Relaxed structures from a DFT study of the Sb vacancy at the Al core of the 30° Shockley partial in AlSb (F-43m)

They can include metastable forms and reference structures, such as a clean host or a free molecule. Learned potentials proposed many of the starting structures, and made any amorphous part.

The defect in the dipole's cell (Al288Sb287, charge +1), relaxed in r2SCAN:
575
Lattice="23.3494 -21.4254 1.0394 22.1577 21.4254 -0.9375 0 0 17.4789" pbc="T T T"
Sb 13.602 10.261 -0.406
Al 31.309 11.107 -0.314
Al 16.122 11.209 -0.309
Sb 16.117 13.916 -0.337
Sb 18.729 6.711 -0.213
Sb 26.326 6.672 -0.15
Al 21.26 7.587 -0.169
Al 28.842 7.555 -0.197
Sb 28.794 10.225 -0.228
Sb 21.219 10.263 -0.205
Al 23.748 11.136 -0.189
Sb 23.736 13.813 -0.172
Al 26.26 14.689 -0.191
Al 18.668 14.765 -0.213
Sb 18.701 17.45 -0.157
Sb 23.894 3.121 -0.058
Al 18.809 4.035 -0.126
Al 26.412 4 -0.065
Sb 26.276 17.366 -0.122
Al 21.263 18.307 -0.096
Sb 14.12 -0.477 0.141
Sb 21.527 -0.427 0.084
Sb 29.204 -0.444 0.149
Al 24.051 0.45 0.086
Al 16.579 0.471 0.06
Sb 26.742 -4.001 0.244
Al 21.653 -3.099 0.198
Al 31.749 0.429 0.211
Al 14.135 -3.159 0.299
Al 29.27 -3.118 0.301
Sb 31.872 -7.593 0.431
Al 11.677 -6.861 0.497
Al 34.398 -6.676 0.531
Sb 11.703 -4.231 0.503
Sb 34.37 -4 0.457
Sb 9.137 -7.656 0.642
Al 6.627 -3.16 0.759
Al 36.729 -2.706 0.807
Sb 6.676 -0.464 0.914
Al 4.224 0.484 1.013
Sb 44.791 -0.434 1.1
Al 42.275 0.482 1.125
Al 36.079 -0.041 1.2
Sb 4.606 3.139 1.303
Al 7.176 4.006 1.386
Sb 7.235 6.686 1.492
Al 37.568 4.26 1.617
Sb 37.616 6.885 1.666
Al 9.787 7.544 1.702
Sb 35.304 2.872 1.769
Sb 12.444 3.079 1.827
Al 12.335 11.17 1.759
Sb 14.912 6.695 1.868
Al 17.44 7.61 1.947
Al 32.615 7.592 1.864
Sb 17.406 10.297 1.89
Sb 32.581 10.257 1.863
Sb 10.423 -0.664 1.988
Al 14.973 4.016 1.959
Sb 22.532 6.691 2.028
Sb 30.115 6.675 1.983
Al 25.057 7.566 2.03
Sb 25.01 10.24 1.997
Al 27.532 11.114 1.964
Al 19.944 11.168 1.967
Sb 19.94 13.85 1.971
Sb 27.511 13.786 1.98
Al 22.478 14.718 2.015
Sb 20.091 3.137 2.085
Sb 27.688 3.107 2.127
Al 22.617 4.017 2.112
Al 30.193 3.999 2.053
Sb 22.517 17.396 2.081
Al 25.051 18.285 2.083
Al 22.936 -17.369 2.338
Sb 17.749 -0.43 2.304
Sb 25.348 -0.442 2.282
Sb 33.259 -0.408 2.319
Al 27.87 0.436 2.284
Al 12.814 0.452 2.256
Al 20.262 0.468 2.266
Sb 20.421 -18.274 2.378
Sb 22.997 -14.692 2.432
Al 25.525 -13.811 2.447
Sb 22.932 -3.989 2.393
Al 17.877 -3.102 2.411
Al 25.456 -3.114 2.41
Al 17.992 -13.744 2.502
Sb 17.983 -11.083 2.532
Sb 25.544 -11.133 2.483
Al 28.076 -10.256 2.535
Al 20.501 -10.208 2.483
Sb 28.065 -7.577 2.513
Sb 20.471 -7.54 2.469
Al 22.993 -6.661 2.458
Sb 15.374 -4.013 2.501
Sb 30.552 -4.014 2.515
Al 15.415 -6.686 2.55
Al 30.598 -6.693 2.595
Al 10.386 -3.28 2.613
Al 33.062 -3.065 2.572
Sb 33.158 -11.185 2.692
Al 12.933 -10.268 2.679
Sb 12.915 -7.608 2.711
Sb 35.692 -7.56 2.738
Al 7.871 -6.773 2.841
Sb 38.208 -3.877 2.846
Al 38.205 -6.59 2.872
Sb 7.874 -4.104 2.894
Al 38.445 0.702 2.873
Al 8.139 0.453 2.99
Al 40.781 -3.063 3.065
Sb 3.034 -0.456 3.197
Al 0.538 0.474 3.227
Sb 40.92 -0.372 3.257
Sb 8.497 3.077 3.557
Sb 38.823 3.246 3.709
Al 11.077 3.91 3.943
Al 33.97 3.935 3.913
Sb 11.073 6.614 3.917
Al 36.358 7.657 3.877
Sb 33.9 6.634 3.985
Al 13.608 7.557 4.029
Sb 13.605 10.253 3.965
Sb 16.13 13.885 4.032
Sb 28.8 10.234 4.143
Al 31.318 11.119 4.062
Al 16.129 11.187 4.061
Sb 16.265 3.128 4.186
Sb 31.471 3.079 4.224
Al 18.799 4.028 4.246
Sb 18.721 6.707 4.151
Sb 26.331 6.678 4.219
Al 21.255 7.587 4.2
Al 28.848 7.562 4.166
Sb 21.215 10.266 4.159
Al 23.747 11.141 4.18
Sb 23.742 13.82 4.194
Al 18.675 14.747 4.153
Al 26.27 14.699 4.177
Sb 18.715 17.431 4.202
Sb 26.311 17.38 4.243
Sb 23.9 3.125 4.311
Al 26.416 4.005 4.297
Al 21.263 18.304 4.272
Sb 21.561 -0.429 4.448
Al 31.719 0.41 4.378
Al 24.073 0.455 4.45
Sb 24.168 -18.28 4.513
Al 26.705 -17.384 4.535
Sb 29.177 -0.463 4.476
Al 16.419 0.464 4.456
Al 19.18 -17.327 4.562
Sb 26.78 -14.707 4.634
Al 21.748 -13.783 4.624
Sb 19.149 -3.995 4.593
Sb 26.731 -4.009 4.617
Al 21.661 -3.102 4.568
Sb 13.884 -0.457 4.566
Sb 19.229 -14.66 4.664
Al 29.319 -13.829 4.707
Sb 21.755 -11.11 4.664
Sb 29.351 -11.146 4.731
Al 16.715 -10.23 4.731
Al 24.28 -10.233 4.665
Sb 16.691 -7.562 4.721
Sb 24.257 -7.558 4.651
Al 19.204 -6.666 4.657
Al 26.787 -6.686 4.684
Al 14.091 -3.127 4.675
Al 29.261 -3.135 4.666
Sb 14.2 -11.123 4.842
Sb 31.898 -7.573 4.8
Sb 34.443 -3.941 4.791
Al 31.89 -10.266 4.852
Al 11.616 -6.686 4.879
Al 34.429 -6.64 4.897
Sb 11.579 -3.988 4.888
Sb 9.128 -7.634 5.019
Al 6.688 -3.168 5.124
Al 37.013 -3.088 5.094
Sb 6.941 -0.481 5.229
Sb 37.34 -0.386 5.184
Al 4.405 0.452 5.348
Sb 44.746 -0.435 5.469
Al 42.246 0.498 5.482
Sb 4.632 3.123 5.665
Al 7.191 3.996 5.738
Sb 7.244 6.679 5.85
Al 37.643 4.139 5.948
Sb 37.631 6.791 6.028
Al 35.133 0.683 6.08
Al 9.791 7.54 6.065
Al 12.334 11.165 6.127
Sb 12.402 3.053 6.22
Sb 35.138 3.283 6.231
Sb 14.9 6.673 6.242
Al 32.639 7.515 6.209
Sb 32.592 10.199 6.213
Al 14.951 3.99 6.338
Sb 30.12 6.66 6.343
Al 17.434 7.59 6.319
Sb 17.407 10.275 6.262
Al 27.527 11.109 6.335
Al 19.943 11.158 6.337
Sb 19.944 13.841 6.342
Al 30.201 3.989 6.407
Sb 22.532 6.694 6.398
Al 25.058 7.565 6.4
Sb 25.004 10.24 6.368
Sb 27.5 13.781 6.357
Al 22.479 14.717 6.382
Sb 22.521 17.396 6.446
Al 25.055 18.29 6.442
Sb 20.096 3.142 6.453
Sb 27.693 3.101 6.487
Al 22.621 4.019 6.481
Sb 17.776 -0.435 6.61
Al 27.874 0.433 6.642
Al 20.281 0.471 6.607
Sb 20.387 -18.267 6.727
Al 22.913 -17.371 6.702
Sb 32.877 -0.476 6.71
Sb 25.349 -0.445 6.652
Sb 22.987 -14.696 6.799
Al 25.516 -13.808 6.816
Sb 20.465 -7.549 6.845
Al 22.987 -6.668 6.83
Sb 15.375 -4.022 6.842
Sb 22.925 -3.994 6.768
Al 17.877 -3.107 6.767
Al 25.448 -3.118 6.781
Al 12.663 0.434 6.808
Al 17.988 -13.767 6.868
Sb 17.977 -11.101 6.907
Sb 25.541 -11.132 6.852
Al 28.075 -10.256 6.906
Al 20.496 -10.221 6.855
Sb 28.067 -7.577 6.882
Al 15.418 -6.695 6.907
Sb 30.575 -4.016 6.879
Al 12.926 -10.275 7.025
Sb 12.914 -7.617 7.01
Al 30.603 -6.698 6.963
Al 33.126 -3.15 6.951
Sb 33.159 -11.189 7.059
Sb 35.695 -7.565 7.11
Al 7.86 -6.782 7.225
Al 10.357 -3.277 7.192
Al 38.233 -6.675 7.271
Sb 7.846 -4.117 7.305
Sb 38.279 -3.985 7.301
Al 40.836 -3.112 7.453
Sb 3.064 -0.448 7.497
Al 7.976 0.478 7.548
Al 38.557 0.544 7.522
Al 0.558 0.473 7.553
Sb 41.028 -0.43 7.668
Sb 10.355 -0.659 7.803
Sb 8.456 3.104 7.949
Sb 38.812 3.166 8.096
Al 36.375 7.637 8.244
Al 11.051 3.923 8.325
Sb 11.061 6.621 8.29
Sb 13.602 10.247 8.335
Sb 33.886 6.693 8.423
Al 13.601 7.555 8.399
Al 31.318 11.079 8.415
Al 16.137 11.154 8.442
Sb 16.15 13.839 8.43
Al 33.899 4.023 8.508
Sb 18.725 6.719 8.528
Al 28.852 7.541 8.539
Sb 28.797 10.213 8.508
Sb 21.21 10.271 8.537
Al 18.688 14.725 8.535
Sb 16.287 3.128 8.554
Sb 31.421 3.118 8.632
Al 18.809 4.041 8.616
Sb 26.333 6.666 8.587
Al 21.258 7.592 8.572
Al 23.741 11.141 8.553
Sb 23.724 13.819 8.572
Al 26.25 14.692 8.551
Sb 18.74 17.406 8.603
Sb 26.262 17.369 8.623
Sb 23.903 3.119 8.68
Al 26.424 3.993 8.67
Al 21.285 18.299 8.654
Sb 21.539 -0.426 8.824
Al 24.069 0.449 8.827
Al 16.577 0.471 8.801
Sb 24.163 -18.283 8.87
Al 19.165 -17.359 8.935
Al 26.704 -17.39 8.891
Al 21.651 -3.1 8.939
Sb 14.116 -0.478 8.881
Sb 29.126 -0.467 8.867
Al 31.616 0.468 8.882
Sb 19.22 -14.687 9.034
Sb 26.779 -14.714 8.993
Al 21.739 -13.799 8.995
Sb 21.751 -11.125 9.033
Al 24.275 -10.242 9.035
Sb 24.255 -7.566 9.019
Al 19.194 -6.665 9.028
Sb 19.135 -3.99 8.965
Sb 26.732 -4.014 8.979
Al 14.132 -3.16 9.04
Al 29.262 -3.141 9.03
Al 29.322 -13.843 9.07
Sb 29.35 -11.157 9.099
Al 16.707 -10.23 9.101
Sb 16.677 -7.56 9.094
Al 26.783 -6.69 9.05
Sb 14.191 -11.121 9.205
Al 31.889 -10.275 9.221
Sb 31.897 -7.58 9.17
Al 11.673 -6.862 9.243
Sb 11.699 -4.232 9.246
Sb 34.458 -3.946 9.197
Al 34.429 -6.65 9.271
Sb 9.138 -7.677 9.376
Al 6.616 -3.159 9.502
Al 37.038 -3.097 9.494
Sb 6.656 -0.464 9.66
Sb 37.32 -0.422 9.679
Sb 44.824 -0.442 9.847
Al 4.197 0.48 9.763
Al 42.323 0.48 9.887
Sb 4.594 3.134 10.044
Al 7.167 4.001 10.127
Sb 7.229 6.68 10.232
Al 37.619 4.082 10.353
Sb 37.635 6.744 10.394
Al 9.782 7.535 10.442
Al 12.329 11.155 10.497
Sb 12.442 3.079 10.566
Sb 14.911 6.692 10.609
Al 32.622 7.572 10.624
Sb 32.585 10.24 10.602
Sb 10.416 -0.663 10.728
Sb 35.167 3.116 10.678
Al 14.972 4.015 10.699
Sb 30.117 6.67 10.732
Al 17.44 7.606 10.7
Sb 25.01 10.237 10.733
Sb 17.404 10.293 10.661
Al 27.533 11.108 10.7
Al 19.942 11.166 10.72
Sb 19.935 13.849 10.742
Sb 27.509 13.781 10.716
Sb 20.095 3.139 10.824
Al 30.186 3.999 10.836
Sb 22.534 6.691 10.766
Al 25.061 7.562 10.768
Al 22.472 14.721 10.768
Al 25.04 18.287 10.837
Sb 27.686 3.101 10.877
Al 22.624 4.016 10.852
Sb 22.504 17.4 10.851
Sb 17.754 -0.429 11.042
Sb 25.362 -0.444 11.033
Al 12.808 0.452 10.995
Al 20.269 0.469 11.005
Sb 20.392 -18.276 11.101
Al 22.917 -17.379 11.072
Sb 22.931 -3.995 11.131
Al 25.456 -3.119 11.15
Sb 32.868 -0.472 11.09
Al 27.889 0.434 11.061
Sb 22.988 -14.704 11.168
Al 17.983 -13.783 11.236
Al 25.517 -13.82 11.184
Sb 25.537 -11.142 11.221
Al 20.493 -10.227 11.221
Sb 20.467 -7.555 11.208
Sb 28.054 -7.588 11.249
Al 22.988 -6.669 11.196
Sb 15.374 -4.015 11.239
Sb 30.54 -4.034 11.244
Al 17.877 -3.103 11.15
Al 35.326 0.477 11.2
Sb 17.975 -11.115 11.269
Al 28.069 -10.267 11.272
Al 15.415 -6.689 11.29
Al 30.586 -6.712 11.328
Al 33.066 -3.141 11.322
Sb 33.152 -11.196 11.433
Al 12.936 -10.281 11.424
Al 10.38 -3.277 11.352
Sb 12.916 -7.618 11.451
Sb 35.688 -7.578 11.484
Al 7.87 -6.781 11.572
Sb 7.87 -4.11 11.629
Al 38.232 -6.704 11.651
Sb 38.281 -4.029 11.68
Al 8.13 0.454 11.729
Al 40.833 -3.133 11.843
Sb 3.004 -0.454 11.96
Al 0.496 0.467 12.013
Al 38.644 0.485 11.953
Sb 41.096 -0.46 12.071
Sb 8.494 3.076 12.296
Sb 38.844 3.135 12.49
Al 36.389 7.609 12.609
Al 11.075 3.909 12.683
Sb 11.071 6.612 12.657
Sb 13.601 10.251 12.708
Sb 33.891 6.702 12.799
Al 13.606 7.556 12.77
Al 31.316 11.12 12.796
Al 16.121 11.192 12.838
Sb 16.266 3.128 12.925
Al 33.933 4.035 12.861
Sb 18.723 6.705 12.899
Al 21.257 7.584 12.941
Al 28.849 7.559 12.918
Sb 28.801 10.232 12.881
Sb 21.218 10.263 12.905
Al 23.749 11.138 12.92
Sb 23.744 13.817 12.937
Sb 16.113 13.894 12.854
Al 18.662 14.748 12.93
Al 26.272 14.697 12.916
Sb 31.459 3.102 13.025
Al 18.801 4.026 12.987
Sb 26.333 6.675 12.96
Sb 18.684 17.433 13.031
Sb 26.314 17.378 12.986
Al 21.238 18.307 13.049
Sb 23.904 3.122 13.054
Al 26.422 4.001 13.053
Sb 21.568 -0.43 13.188
Al 16.42 0.464 13.192
Al 24.083 0.453 13.199
Sb 24.147 -18.287 13.254
Al 19.173 -17.352 13.311
Al 26.689 -17.392 13.276
Sb 19.152 -3.997 13.331
Al 21.664 -3.103 13.307
Sb 13.884 -0.457 13.302
Sb 29.194 -0.45 13.283
Al 31.733 0.447 13.328
Sb 19.226 -14.68 13.404
Sb 26.768 -14.716 13.373
Al 21.744 -13.794 13.364
Al 29.308 -13.84 13.447
Sb 21.752 -11.119 13.403
Al 24.277 -10.237 13.403
Sb 24.257 -7.56 13.389
Al 19.206 -6.669 13.394
Al 26.787 -6.684 13.422
Sb 26.737 -4.006 13.353
Al 14.091 -3.127 13.412
Al 29.267 -3.127 13.411
Sb 29.336 -11.161 13.471
Al 16.718 -10.236 13.467
Sb 16.694 -7.567 13.457
Sb 31.864 -7.602 13.538
Sb 36.651 -0.391 13.475
Sb 14.216 -11.159 13.57
Al 31.874 -10.288 13.593
Al 11.615 -6.683 13.612
Al 34.387 -6.686 13.637
Sb 11.579 -3.986 13.623
Sb 34.359 -4.006 13.554
Al 36.875 -3.063 13.733
Sb 9.128 -7.633 13.751
Al 6.689 -3.169 13.861
Sb 6.939 -0.482 13.968
Al 4.404 0.451 14.092
Sb 44.687 -0.431 14.285
Al 42.169 0.512 14.364
Sb 4.629 3.122 14.402
Al 7.189 3.997 14.476
Sb 7.243 6.679 14.589
Al 37.638 4.109 14.722
Sb 37.656 6.77 14.773
Al 9.791 7.542 14.804
Al 12.335 11.172 14.866
Sb 12.404 3.054 14.959
Sb 35.194 3.176 15.047
Sb 14.9 6.675 14.983
Al 32.62 7.576 14.99
Sb 32.583 10.245 14.967
Sb 17.408 10.277 15.02
Al 14.952 3.991 15.077
Sb 22.534 6.69 15.136
Sb 30.116 6.669 15.1
Al 17.433 7.591 15.066
Al 25.058 7.564 15.138
Sb 25.009 10.237 15.105
Al 27.53 11.11 15.073
Al 19.945 11.158 15.084
Sb 19.946 13.839 15.099
Sb 27.506 13.781 15.093
Al 22.482 14.714 15.126
Sb 20.095 3.137 15.191
Sb 27.696 3.106 15.249
Al 22.62 4.017 15.22
Al 30.205 3.996 15.21
Sb 22.526 17.393 15.196
Al 25.059 18.288 15.185
Sb 17.774 -0.436 15.346
Al 20.279 0.468 15.342
Sb 25.355 -0.441 15.409
Al 27.882 0.437 15.432
Sb 20.382 -18.253 15.491
Al 22.914 -17.371 15.452
Sb 22.987 -14.694 15.543
Sb 22.932 -3.991 15.506
Al 17.879 -3.107 15.503
Al 25.456 -3.114 15.522
Al 12.668 0.436 15.546
Al 17.999 -13.762 15.606
Al 25.515 -13.807 15.556
Sb 17.983 -11.097 15.644
Sb 25.54 -11.129 15.592
Al 28.074 -10.252 15.645
Al 20.501 -10.216 15.594
Sb 28.067 -7.57 15.621
Sb 20.47 -7.545 15.583
Al 15.42 -6.692 15.641
Al 22.991 -6.665 15.569
Sb 15.376 -4.02 15.578
Sb 30.57 -3.994 15.619
Sb 33.136 -0.392 15.561
Al 12.931 -10.273 15.743
Sb 12.917 -7.614 15.738
Al 30.6 -6.682 15.702
Al 33.104 -3.084 15.72
Sb 33.158 -11.187 15.8
Sb 35.679 -7.557 15.849
Al 35.715 0.636 15.785
Al 10.362 -3.276 15.927
Al 7.864 -6.779 15.96
Al 38.158 -6.506 16.025
Sb 7.853 -4.115 16.04
Sb 38.091 -3.75 16.086
Al 40.703 -3.031 16.228
Sb 3.07 -0.45 16.244
Al 0.566 0.472 16.312
Al 7.987 0.48 16.281
Sb 10.363 -0.658 16.54
Sb 40.716 -0.338 16.509
Sb 8.46 3.108 16.685
Sb 38.861 3.35 16.941
Sb 11.065 6.627 17.029
Al 36.368 7.676 16.958
Al 11.055 3.927 17.064
Al 13.604 7.565 17.138
Al 33.982 4.049 17.248
Sb 33.892 6.719 17.164
Sb 16.286 3.127 17.293
Al 38.32 0.792 17.386
Sb 31.493 3.102 17.386
Sb 24.171 -18.282 17.615
Al 26.709 -17.388 17.631
Al 19.227 -17.295 17.713
Sb 26.778 -14.712 17.733
Al 21.761 -13.769 17.74
Sb 19.137 -3.986 17.703
Sb 19.243 -14.635 17.783
Al 29.32 -13.844 17.809
Sb 29.343 -11.161 17.838
Sb 21.764 -11.1 17.775
Al 16.712 -10.217 17.836
Al 24.287 -10.225 17.776
Sb 24.265 -7.552 17.76
Sb 16.68 -7.549 17.83
Al 19.197 -6.659 17.765
Al 26.793 -6.676 17.793
Sb 14.191 -11.09 17.93
Al 31.878 -10.281 17.96
